Computed values

* CrRh₂Sn (I4/mmm, tetragonal): PBEsol net spin moment 0.00 μ_B/atom
* BaFeSO₆ (P312, trigonal): TASK net spin moment 0.22 μ_B/atom
* Ag₂MnSnS₄ (I4̄2m, tetragonal): PBEsol+SOC net spin moment 0.00 μ_B/atom
* EuInAlGe₂ (P3m1, trigonal): rev-vdW-DF2+U net spin moment 1.40 μ_B/atom